We ran rev-vdW-DF2 on solid Pd(C8H8NO)2 (C8H8NO has SMILES CC([O-])=Cc1ccccn1) (molecular solid crystallizing in P21/c, primitive cell containing 2 formula units) and found that its average length of the Pd–O bonds is 2.002 Å, its average length of the Pd–N bonds is 2.058 Å, its smallest intermolecular C–H separation is 2.64 Å, its shortest intermolecular carbon–carbon contact distance is 3.30 Å, its shortest intermolecular hydrogen–hydrogen contact distance is 2.22 Å and its smallest intermolecular Pd–C separation is 3.50 Å.
We ran rev-vdW-DF2 on solid Pd(C8H11O2)2 (C8H11O2 has SMILES CC(=O)C1=C([O-])CCCC1) (molecular crystal, space group Pbca, Z = 4) and found that its average length of the Pd–O bonds is 1.984 Å, its shortest intermolecular hydrogen–hydrogen contact distance is 2.00 Å, its smallest intermolecular O–H separation is 2.51 Å, its smallest intermolecular C–H separation is 2.95 Å and its smallest intermolecular Pd–C separation is 3.67 Å.